Task: estimate the DFT-r2SCAN result for Na₆TeO₆ (space group R3̄).
Answer: principal EFG component Vzz at the O site 11.9 ×10²¹ V/m², oxygen electric field gradient (EFG) asymmetry parameter 0.10, O quadrupolar coupling constant CQ (absolute value) 7.39 MHz and highest-frequency O NQR line 2.21 MHz

Task: estimate the DFT-r2SCAN result for In₂Ag₃Y₄ (space group C2/m).
Answer: color coordinate L* 77, CIE a* 1, color parameter b* 3 and C* 3

Q: What does DFT-r2SCAN give for CuPt-ordered GaInP₂?
A: The energy offset between the first and second valence bands is 0.00 eV.

Task: estimate the DFT-r2SCAN result for ScFrO₂ (space group Pna2₁).
Answer: energy offset between the first and second valence bands 0.00 eV

Q: What does DFT-r2SCAN give for RuCoZrSi₂ (space group I4̄m2)?
A: The calculated band gap is 0.0 eV.

Q: What does DFT-r2SCAN give for Zn₂Ag₂Sr₃ (space group C2/m)?
A: The bare conduction-electron plasma energy Ep is 3.48 eV, the minimum principal-axis bare plasma energy ħω_p,min is 2.52 eV, the first (lowest) plasmon energy is 4.31 eV, the energy width of the transparent range above the plasmon is 0.00 eV, the LSPR quality factor −ε′/ε″ (λ = 633 nm) is 1.0 and the solar absorptance at zero transmittance is 31 %.

Q: What does r2SCAN+rVV10 give for GaCdRb₂Sb₂ (space group Ibam)?
A: The optical reflectivity R at 450 nm is 44 %, the optical reflectivity R at 550 nm is 41 %, the optical reflectivity R at 633 nm is 43 % and the optical reflectivity R at 650 nm is 42 %.

Task: estimate the DFT-r2SCAN result for Co₃Fe₂Ge (space group P3̄m1).
Answer: maximum ρλ over the transport axes 20.0 ×10⁻¹⁶ Ω m² and current spin polarization 95 %